Computed values

According to GGA-PBE, AlCdInO₄ (space group R3m, rhombohedral) (-2% [0001] uniaxial strain) has a strain energy of 2.927 meV atom⁻¹ and an applied uniaxial stress (σ > 0 for tension) of -3.566 GPa. According to rigid-ion Morse (force field), MgZn3O4 (space group P3m1) (-1% biaxial strain in the (11-20) plane) has a strain energy of 1.002 meV atom⁻¹ and an avg. in-plane stress (+ = tension) of -1.317 GPa. At the SevenNet-0 (machine-learned potential) level, ordered Ta₀.₅Nb₀.₅O₂ (space group P2₁/c, monoclinic) (+3% [100] uniaxial strain) shows a strain energy of 4.212 meV atom⁻¹ and an applied uniaxial stress (σ > 0 for tension) of 3.795 GPa. According to Tersoff (force field), WZ gallium(III) arsenide ((10-10)-plane biaxial strain: -2%) has a strain energy of 7.995 meV atom⁻¹ and an avg. in-plane stress (+ = tension) of -2.876 GPa. According to GGA-PBE, L12 Fe₃Pt ((001) in-plane biaxial strain of +2%, no out-of-plane cell relaxation) (remark: doubtful) has a strain energy of 11.44 meV atom⁻¹. According to PET-MAD-S 1.6 (machine-learned potential), AgBiBr₆CsK (space group F-43m, cubic) ((110)-plane biaxial strain: +1.5%) has a strain energy of 0.329 meV atom⁻¹ and an avg. in-plane stress (+ = tension) of 0.323 GPa. At the MACE-MPA-0 (machine-learned potential) level, O₅VW (space group Pmn2₁, orthorhombic) ((001)-plane biaxial strain: +2.4%) shows a strain energy of 11.01 meV atom⁻¹ and an avg. in-plane stress (+ = tension) of 4.955 GPa. At the GGA-PBE level, zinc(II) sulfide (space group P3m1, trigonal) ((0001)-plane biaxial strain: -3.6%) shows a strain energy of 26.12 meV atom⁻¹ and an avg. in-plane stress (+ = tension) of -5.823 GPa.